Calculated properties

Mg₆Si₂SO (space group C2/m) / DFT-HSE06 (remark: doubtful: it includes the strain energy of another functional's geometry) / energy of mixing from Mg3SiO and Mg3SiS in the Imma structure 44.62 meV/atom